Task: estimate the r2SCAN molecular dynamics result for the recoil ejection of S from the surface of S-modified Cu(110) (16.7 S nm⁻² added to the bare surface) (PKA: outermost S with 4 S–Cu bonds to the surface, E_PKA = 5.734 eV, direction: outward normal, cell: 0.72 nm², temperature: 0 K, one trajectory).
Answer: kinetic energy of the S along the normal (at 129.6 fs) 0.22 eV